Calculated properties

Formula	Symmetry	System	Method	Remark	Formation energy [eV/atom]	experiment
Cd2P3I	C2/c, no. 15	-	r2SCAN+D3(BJ)+SOC	doubtful: it includes the strain energy of another functional's geometry	-0.4	-
CaOF	C2/m, no. 12	-	DFT-r2SCAN	-	-3.2	-
Ag2TcBr6	R-3, no. 148	-	DFT-r2SCAN	doubtful: it includes the strain energy of another functional's geometry	-0.5	-
PdPt4Ag3	Amm2	-	PET-OMAD-S (machine-learned potential)	-	0.0	-
TaCo6Al5	Cmmm, no. 65	-	MACE-MPA-0 (machine-learned potential)	-	-0.6	-
Ir4Al	I4/m	-	r2SCAN+SOC	-	-0.3	-
BaSrGe2N4	I-4, no. 82	-	MACE-MPA-0 (machine-learned potential)	-	-0.5	-
rutile magnesium fluoride	P4_2/mnm, no. 136	-	DFT-HSE06	-	-3.7	formation enthalpy = -1124.2 kJ/mol (sellaite, 298.15 K)
Cs5F4Cl	C2/m, no. 12	-	PET-MAD-S 1.6 (machine-learned potential)	-	-2.7	-
InPd4BiSb2	Imm2, no. 44	-	DFT-r2SCAN	-	-0.4	-
AgCu8	R-3, no. 148	-	PET-OMAD-S (machine-learned potential)	-	0.0	-
Li2RuBr6	P-31m, no. 162	2D form, 1L	HSE06+D3(BJ)	doubtful: it includes the strain energy of another functional's geometry	-1.1	-